fluorinated bixbyite In2O3(111), with 3.4 bridging F per nm², surface In atom (bonded to 5 O, and to O of the adsorbate; 1.6 Å below the adsorbate-free surface's top heavy atom) beside reacted acetylacetone (enol) (split into C5H7O2 (on In) and H (on O)), coverage 0.56 per nm²; PBEsol ΔSCF on r2SCAN+rVV10 geometries (remark: its lab check passed, but had no case like this; other products may be lower); In 3d5/2 binding energy shift relative to the substrate peak: 0.17 eV